With r2SCAN+rVV10, we obtain for CoCp(CO)2 adsorbed on hydroxylated anatase TiO2(001), with 4.7 terminal OH per nm² (non-dissociative adsorption, θ = 0.78 nm⁻²) (remark: not checked against measurements; the real surface's reconstruction is left out) an adsorption energy (negative if bound) of -0.81 eV. Calculations on an isolated slab of 6 cation layers cut parallel to the (100) plane of β-Ga2O3 (space group C2/m) (planes indexed in a 12.2 × 3.0 × 5.8 Å lattice, (2×1) surface mesh, loading of 1 H2O/35 Å² on each face) with one-shot HSE06 on r2SCAN+rVV10 orbitals and geometries (remark: not checked against measurements; sensitive to the arrangement of H; the k-mesh can miss a band edge) yield an electron affinity (from the bulk band edge, mean of both faces) of 3.27 eV. With r2SCAN+rVV10, we obtain for HfO2 in the tetragonal P42/nmc phase with 50% zirconium substitution on the cation sublattice (fully relaxed Hf16Zr16O64 supercell, one special quasi-random structure) a mean Bader charge of Zr of 2.70 e, a mean Bader charge of Hf of 2.74 e and a mean Bader charge of O of -1.36 e. With r2SCAN+rVV10//rev-vdW-DF2, we obtain for the reaction Ru(EtCp)* + O* → Ru(cyclo[C(CH2CH2)CHCHCHCH])* + OH* on Ru(10-11) (remark: this method puts whole depositions too far uphill) a reaction energy (each species adsorbed separately) of 0.25 eV. With ωB97X-D3(BJ), we obtain for gaseous Mo(SiMe3)F5⁻ (doublet, in loosely held pieces, anion of: pentafluoro(trimethylsilyl)molybdenum) (remark: lacks the spin-orbit correction) a Mo-Si distance of 4.709 Å and a shortest Mo-F distance of 1.899 Å. Calculations on D0a NbPt3 (r2SCAN-optimized geometry with lattice parameters a < c < b) with HSE06 + Boltzmann transport with a constant mean free path (remark: not checked against measurements) yield a transverse orbital magnetoresistance Δρ/ρ (averaged over three axes, with field times mean free path at 100 T nm) of 1.3 %, a transverse orbital magnetoresistance Δρ/ρ (averaged over three axes, with field times mean free path at 1000 T nm) of 41 %, a longitudinal orbital magnetoresistance Δρ/ρ (averaged over three axes, with field times mean free path at 100 T nm) of 0.64 % and a longitudinal orbital magnetoresistance Δρ/ρ (averaged over three axes, with field times mean free path at 1000 T nm) of 14 %. With HSE06 ΔSCF on r2SCAN+rVV10 geometries, we obtain for a Br atom (bonded to Ga of the surface; accepting an H bond from O) of reacted HBr (split into Br (on Ga) and H (on O)) on amorphous InGaZnO4 surface with OH at an areal density of 6.9 nm⁻² (surface coverage 0.86 nm⁻²) (remark: not checked against measurements; one small patch, and a learned potential made the glass; the surface is metastable, as it has a lower form; other products may be lower) a core-level Br 3d5/2 binding-energy shift (relative to Br bonded to H in gaseous HBr) of -3.24 eV. With ωB97M-V//ωB97X-D3(BJ), we obtain for the gas-phase dissociative ionization e⁻ + Si(CF3) → Si⁺ + CF3 + 2 e⁻ (remark: not checked against measurements) a thermochemical threshold energy at 0 K of 10.83 eV.